orthorhombic PtSi [Pnma], (001) surface, 5.9 Å film
functional: r2SCAN meta-GGA
density of states within about 0.2 eV of the Fermi energy: 0.495 states/eV per atom

fcc Co, (110) surface plane, 5.0 Å film
functional: DFT (PBE)
density of states within about 0.2 eV of the Fermi energy: 1.229 states/eV per atom
spin polarization around the Fermi energy: -72.01 %
largest on-site spin moment: 1.817 Bohr magnetons

TiRh [R-3m]
functional: vdW-DF-cx
density of states within about 0.2 eV of the Fermi energy: 0.966 states/eV per atom
average electron speed at the Fermi level: 4.330 10⁵ m/s

Ru<sub>2</sub>CuAl [Pmn2<sub>1</sub>], (100) surface plane, 4.3 Å film
functional: DFT (PBEsol)
remark: doubtful
density of states within about 0.2 eV of the Fermi energy: 0.499 states/eV per atom

fluorite-type CoSi2 [Fm-3m], (111) surface, 12.3 Å film
functional: r2SCAN+rVV10
density of states within about 0.2 eV of the Fermi energy: 0.496 states/eV per atom

HfVGe [I4/mmm], (001) surface plane, 14.4 Å film
functional: DFT-LDA
density of states within about 0.2 eV of the Fermi energy: 0.674 states/eV per atom

L11 PtCu [R-3m]
functional: DFT (PBEsol)
density of states within about 0.2 eV of the Fermi energy: 0.446 states/eV per atom
average electron speed at the Fermi level: 7.171 10⁵ m/s

Li3Al2 [R-3m]
functional: PBE+D3(BJ)
density of states within about 0.2 eV of the Fermi energy: 0.198 states/eV per atom